DFT (LDA) predicts that the intermetallic Ni<sub>3</sub>Al<sub>4</sub> (001) surface in C2/m (thickness t = 13.6 Å) has a work function φ of 4.35 eV.